DFT results

Compound, Space group, Case, Theory, Result
Tl2HSBr, -, "(100) film, about 12 Å thick (on the ordered crystal's own axes)", HSEsol, conduction band minimum below the vacuum level 2.8 eV
La2YPt4Ga3, C222, -, DFT-PBEsol, DOS within ~0.4 eV of EF 0.643 states/eV per atom